Crystal, Space group, Functional, Result
YMg2CBi, "P4/mmm, No. 123", DFT-r2SCAN, calculated E_g (with SOC) 0.00 eV
InScRb2Te4, "I-42m, No. 121", r²SCAN+rVV10, average electron effective mass 2.80 m0
ULi2At6, "P-31m, No. 162", r²SCAN+rVV10, shortest Li–At bond length 3.09 Å; shortest U–At bond length 3.11 Å
Ga2AuCuLa, "Imm2, No. 44", DFT-r2SCAN, calculated band gap 0.00 eV
PtAu3, R-3m, DFT-r2SCAN, imaginary part of the interband dielectric function at 0.5 eV 85; imaginary part of the interband dielectric function at 0.75 eV 35; imaginary part of the interband dielectric function at 1 eV 19; imaginary part of the interband dielectric function at 1.25 eV 16; imaginary part of the interband dielectric function at 1.5 eV 14; imaginary part of the interband dielectric function at 2 eV 14
AlPd2Ca, "R-3m, No. 166", DFT-r2SCAN, ⟨V_Bader⟩(Ca) 14.2 Å³; ⟨V_Bader⟩(Pd) 27.3 Å³; ⟨V_Bader⟩(Al) 10.9 Å³
V2Bi4O11, "P-1, No. 2", GW (G0W0 from r²SCAN), calculated E_g^dir 3.72 eV; quasiparticle weight at the valence band maximum 0.76; Z factor at the conduction band edge 0.74; calculated E_g (with SOC) 3.64 eV; calculated min. direct gap (incl. SOC) 3.64 eV
K3ClF6, P21/c, DFT-r2SCAN, V/N 18.6 Å³/atom